First-principles data

| compound | system | functional | remark | mean reaction energy per molecule [eV] |
|---|---|---|---|---|
| amorphous HfO2 with 6.7 OH per nm² | full inhibitor layer of (dimethylamino)dimethyl(octyl)silane (bound by SiMe2(nOct)(NMe2) + H* → SiC10H23* + C2H7N), 1.19 nm² cell, 2.5 molecules per nm² | ωB97M-V//r²SCAN+rVV10 | r2SCAN+rVV10 missed its lab check on layers' densities and losses; one patch of a glass that a learned potential made; sensitive to the site; this layer may not form | -1.33 |